TaRu5 (P-62m) / HSE / density of states within about 0.2 eV of the Fermi level: 0.804 states/eV per atom
Sr₂SiS₄ (Ama2) / r²SCAN / lowest optical phonon at the zone centre (negative if imaginary): 41.57 cm⁻¹
Cu2GeS3 (Cmc21) / HSE (remark: doubtful: it includes the strain energy of another functional's geometry) / formation energy: -0.43 eV/atom [measured: Cu2GeS3 (Cc): formation enthalpy = -213.7 kJ/mol, or -0.3691 eV/atom (298 K, EMF)]
Zr2CoRh (P4/mmm) / GAM / magnetic moment: 0.37 μB/atom